First-principles data

farringtonite-type MgCo2(PO4)2 by r2SCAN+U → electron mass 24° off the [101] direction 34 mₑ
Sr2Ag2IrO6 (C2/m) by r²SCAN → electron effective mass me* at 20° from c 6.9 mₑ, electron mass parallel to the b-axis 8.2 mₑ, effective mass of electrons at an angle of 20° to the normal of the (100) plane 8.4 mₑ
Li6FeO4 (P42/nmc, No. 137) by r2SCAN+U → conduction-band effective mass parallel to the ab plane 0.65 mₑ, electron effective mass along [001] 0.63 mₑ
RbLiAgBr3 (P21/m) by r2SCAN+rVV10 → electron mass parallel to the b-axis 0.36 mₑ, electron effective mass along the a axis 0.44 mₑ, electron effective mass perpendicular to the ab plane 0.48 mₑ
slawsonite (SrAl2Si2O8) by r²SCAN → electron effective mass at 7° from the normal to the ab plane 0.46 mₑ, effective electron mass m*e (⊥ to that direction) 0.48 mₑ
V2IBr5 (P1, No. 1) by r2SCAN+U+rVV10 → effective mass of electrons at an angle of 3° to the crystallographic b axis 23 mₑ
Ba8Hf3Sb4O24 (I4/mmm, No. 139) by r²SCAN → conduction-band effective mass parallel to the ab plane 0.47 mₑ, electron effective mass along [001] 1.3 mₑ
Ba2CeNbO6 (I4/m, No. 87) by r2SCAN+U → conduction-band effective mass parallel to the ab plane 1.2 mₑ, electron effective mass along [001] 0.57 mₑ
KNaMoBr6 (P-31c) by r2SCAN+U+rVV10 → conduction-band effective mass parallel to the ab plane 1.8 mₑ, electron effective mass along [001] 1.6 mₑ
C5H6N2OS (P21/c, No. 14) by r2SCAN+rVV10 → electron effective mass me* at 7° from c 1.9 mₑ, electron mass parallel to the b-axis 4.5 mₑ, effective mass of electrons at an angle of 7° to the normal of the (100) plane 10 mₑ
Rb2WBr2F4 (I4/mmm, No. 139) by r2SCAN+U+rVV10 → conduction-band effective mass parallel to the ab plane 20 mₑ
Na2TlHoBr6 (R3, No. 146) by r2SCAN+rVV10 → conduction-band effective mass parallel to the ab plane 2.3 mₑ, electron effective mass along [001] 2.8 mₑ
KPH2S2 (C2/c, No. 15) by r²SCAN → conduction-band effective mass at 2° from the a axis 0.59 mₑ, electron mass parallel to the b-axis 0.65 mₑ, electron effective mass at 2° from the normal to the ab plane 3.2 mₑ
K2SrCl4 (Pbam) by r2SCAN+rVV10 → electron effective mass along [001] 0.45 mₑ, electron effective mass along the a axis 0.49 mₑ, electron mass parallel to the b-axis 0.52 mₑ
Cs3Ca2Br4Cl3 (Immm, No. 71) by r2SCAN+rVV10 → electron mass parallel to the b-axis 0.39 mₑ, electron effective mass along the a axis 0.40 mₑ, electron effective mass along [001] 0.50 mₑ
AgCu3O4 (P42/m, No. 84) by r²SCAN → conduction-band effective mass parallel to the ab plane 6.9 mₑ, electron effective mass along [001] 0.86 mₑ
Ca3PBr3 (P21/m, No. 11) by r2SCAN+rVV10 → electron mass parallel to the b-axis 0.34 mₑ, electron effective mass along the a axis 0.39 mₑ, electron effective mass perpendicular to the ab plane 18 mₑ
Tl2ZrI2Cl4 (C2/m) by r2SCAN+rVV10 → effective mass of electrons at an angle of 4° to the normal of the (100) plane 1.2 mₑ, electron mass parallel to the b-axis 3.1 mₑ, electron effective mass me* at 4° from c 3.7 mₑ
LiTlNpBr5 (C2/c, No. 15) by r2SCAN+rVV10 → electron effective mass me* at 5° from c 38 mₑ
K2Sm2PaSe6 (C2/m) by r2SCAN+rVV10 → effective mass of electrons at an angle of 3° to the normal of the (100) plane 1.3 mₑ, electron mass parallel to the b-axis 1.4 mₑ, electron effective mass me* at 3° from c 1.6 mₑ
Ba2MgB6O12 (R-3, No. 148) by r²SCAN → conduction-band effective mass parallel to the ab plane 0.67 mₑ, electron effective mass along [001] 0.43 mₑ
Sr3WO6 (C2/m, No. 12) by r²SCAN → electron mass parallel to the b-axis 0.68 mₑ, electron effective mass me* at 10° from c 1.0 mₑ, effective mass of electrons at an angle of 10° to the normal of the (100) plane 3.3 mₑ
RbSrPO4 (Pnma, No. 62) by r²SCAN → electron mass parallel to the b-axis 0.44 mₑ, electron effective mass along [001] 0.46 mₑ, electron effective mass along the a axis 0.48 mₑ
Ba2ScCl7 (P21/c) by r2SCAN+rVV10 → electron effective mass along the a axis 2.4 mₑ, electron mass parallel to the b-axis 8.8 mₑ